DFT results

We ran hybrid DFT (HSE06) on ordered Cd₀.₅Hg₀.₅Te (112̄0) in R3m (4.7 Å film) and found that its electron affinity χ is 3.4 eV.